Calculated properties

We ran LDA on GaBNAs (R3m, No. 160) (at 2 GPa) and found that its volume is 12.5 Å³/atom. When PdMnSi (P-62m) is calculated with r2SCAN+rVV10, the magnetic moment is 1.00 μB/atom. We ran PBE on RuCoAl (I4mm) and found that its density is 8.094 g/cm³, its mean distance to the nearest neighbour is 2.525 Å, its lattice constant a is 2.891 Å, its lattice constant c is 9.180 Å and its mean distance from the Co site to its 14 nearest neighbours is 2.716 Å. When AgSbS2 (Pmmm, No. 47) (biaxially strained by +2.4% in the (001) plane, cell otherwise fixed) is calculated with PBEsol, the density of states within about 0.2 eV of the Fermi level is 0.549 states/eV per atom, the mean Fermi velocity is 5.147 10⁵ m/s, the energy relative to the unstrained cell is 8.358 meV/atom and the mean in-plane stress, positive in tension is 2.267 GPa.